{"compound": "GdCuO3", "space_group": "R-3c", "method": "r2SCAN", "K/μ": 2.43, "speed of sound (longitudinal) [km s⁻¹]": 5.93, "shear sound velocity [km s⁻¹]": 3.06, "average sound speed v_avg [km s⁻¹]": 3.42, "Debye temperature [K]": 461, "minimum lattice contribution to the thermal conductivity [W/(m·K)]": 1.4}
{"compound": "MnV3(PO4)6", "space_group": "P1", "method": "r²SCAN+U", "K/μ": 1.36, "speed of sound (longitudinal) [km s⁻¹]": 6.54, "shear sound velocity [km s⁻¹]": 3.98, "average sound speed v_avg [km s⁻¹]": 4.40, "Debye temperature [K]": 566, "minimum lattice contribution to the thermal conductivity [W/(m·K)]": 1.5}
{"compound": "Y2NiTiO6", "space_group": "P21/c", "method": "r²SCAN+U", "K/μ": 2.11, "speed of sound (longitudinal) [km s⁻¹]": 7.42, "shear sound velocity [km s⁻¹]": 4.00, "average sound speed v_avg [km s⁻¹]": 4.46, "Debye temperature [K]": 593, "minimum lattice contribution to the thermal conductivity [W/(m·K)]": 1.7}
{"compound": "cubic Sc4Ru7As6", "space_group": "Im-3m, No. 229", "method": "r2SCAN", "remark": "metallic, and in good metals electrons carry most of the heat", "K/μ": 1.77, "speed of sound (longitudinal) [km s⁻¹]": 6.21, "shear sound velocity [km s⁻¹]": 3.52, "average sound speed v_avg [km s⁻¹]": 3.92, "Debye temperature [K]": 466, "minimum lattice contribution to the thermal conductivity [W/(m·K)]": 1.2}